formula, symmetry, system, functional, remark, substitution energy [eV]
trigonal ZnCdMg2Se4, "P3m1, trigonal", "substitutional Sb on the Cd site, on 1 of 4 sublattice sites", PBEsol+D3, doubtful: it includes the strain energy of another functional's geometry, 2.61